DFT results

Within TASK on r2SCAN+rVV10 geometries, (0001)-oriented wurtzite Al₀.₆₇Sc₀.₃₃N between shorted (110)-oriented molybdenum electrodes (8 cation planes thick, ordered alloy with zigzag chains of the rarer cation, bcc Mo strained to fit the film, single domain, with 1/3 F added for each outermost cation at its top interface, polarized toward the top interface) (remark: not checked against measurements) is found to have an electron barrier shift ΔΦ_e at the upper interface (nonstoichiometric minus stoichiometric) of -0.05 eV.
Within TASK on r2SCAN+rVV10 geometries, a shorted FeCAP made of (001)-oriented Pca21 Hf₀.₅Zr₀.₅O₂ and (111)-oriented, tantalum-terminated TaN electrodes (ordered alloy slab spanning 8 cation planes, NaCl-structure TaN constrained to the film's in-plane lattice, one domain, abrupt interfaces, 1/2 extra fluorine per outermost cation at the top interface, P referenced to cubic fluorite and pointing at that interface) (remark: not checked against measurements; an electrode reconstructed; an electrode reconstructed in the reference capacitor) is found to have an electron barrier shift ΔΦ_e at the upper interface (nonstoichiometric minus stoichiometric) of -1.28 eV.
Within r2SCAN+rVV10, a shorted capacitor of polar (Pca21) Hf0.5Zr0.5O2 (001) between Mo(110) electrodes (8 cation planes thick, ordered alloy, bcc Mo strained to fit the film, abrupt single-domain model, polarization counted from cubic fluorite, with Nb in place of all the outermost cations and 1/2 O added for each outermost cation at its top interface, polarized away from the top interface) (remark: not checked against measurements) is found to have an electron barrier shift ΔΦ_e at the upper interface (nonstoichiometric minus stoichiometric) of 0.52 eV.
a shorted FeCAP made of (001)-oriented Pca21 Hf₀.₅Zr₀.₅O₂ and (111)-oriented, titanium-terminated TiN electrodes (8 cation planes thick, ordered alloy, rock-salt TiN strained to fit the film, single domain, polarization counted from cubic fluorite, with Ge in place of all the outermost cations at its top interface, polarized toward the top interface) was studied in LDA on r2SCAN+rVV10 geometries (remark: not checked against measurements; an interface reacted; the reference film became distorted at an interface), where its electron barrier shift ΔΦ_e at the upper interface (nonstoichiometric minus stoichiometric) equals 1.23 eV.
Within r2SCAN+rVV10, an orthorhombic (Pca2_1) HfO₂(001) ferroelectric capacitor with Mo(110) electrodes at zero bias (8 cation planes thick, bcc Mo strained to fit the film, abrupt single-domain model, polarization counted from cubic fluorite, with 1/2 O removed for each outermost cation at its top interface, polarized toward the top interface) (remark: not checked against measurements) is found to have an electron barrier shift ΔΦ_e at the upper interface (nonstoichiometric minus stoichiometric) of -1.39 eV.
a wurtzite-type Al₀.₆₇Sc₀.₃₃N(0001) capacitor with Ti-terminated TiN(111) electrodes at zero bias (8 cation planes thick, ordered alloy with zigzag chains of the rarer cation, rock-salt TiN strained to fit the film, single domain, with Y in place of all the outermost cations at its top interface, polarized away from the top interface) was studied in PBEsol on r2SCAN+rVV10 geometries (remark: not checked against measurements; the electrode is strained by up to 5.6%; carriers spilled into the film in r2SCAN+rVV10, so barriers and fields reflect a pinned band edge, not the interface), where its electron barrier shift ΔΦ_e at the upper interface (nonstoichiometric minus stoichiometric) equals -1.27 eV.
Within PBEsol on r2SCAN+rVV10 geometries, an orthorhombic (Pca2_1) HfO₂(111) ferroelectric capacitor with Ru(0001) electrodes at zero bias (6 cation planes thick, hcp Ru strained to fit the film, abrupt single-domain model, polarization counted from cubic fluorite, with 1/2 N added for each outermost cation at its top interface, polarized toward the top interface) (remark: not checked against measurements) is found to have an electron barrier shift ΔΦ_e at the upper interface (nonstoichiometric minus stoichiometric) of 0.20 eV.
Within r2SCAN+rVV10, ferroelectric orthorhombic (Pca2_1) Hf₀.₅Zr₀.₅O₂(111) sandwiched between short-circuited Pt(111) electrodes (6 cation planes thick, ordered alloy, fcc Pt strained to fit the film, abrupt single-domain model, polarization counted from cubic fluorite, with 1 O added for each outermost cation at its top interface, polarized toward the top interface) (remark: not checked against measurements; an electrode reconstructed; an electrode reconstructed in the reference capacitor) is found to have an electron barrier shift ΔΦ_e at the upper interface (nonstoichiometric minus stoichiometric) of 0.95 eV.